{"formula": "Ge2SnSiO8", "sg": "Immm", "case": "-2.4% biaxial strain in the (010) plane", "xc": "DFT-PBEsol", "average electron effective mass [m₀]": 0.29}
{"formula": "GeSi3O8", "sg": "C2", "case": "+0.8% biaxial strain in the (001) plane", "xc": "WC", "average electron effective mass [m₀]": 0.66}
{"formula": "MgZn5O6", "sg": "P-3m1, #164", "case": "-2% [11-20] uniaxial strain", "xc": "DFT-PBE", "average electron effective mass [m₀]": 0.20}
{"formula": "SnSc2Te4", "sg": "R-3m, #166", "xc": "rVV10", "remark": "doubtful", "average electron effective mass [m₀]": 1.31}